DFT results

| crystal | space group | system | method | total (electronic + ionic) dielectric constant |
|---|---|---|---|---|
| Mg2SO | Cmmm | +1.8% shear strain between [010] and [100] | PBEsol | 6.9 |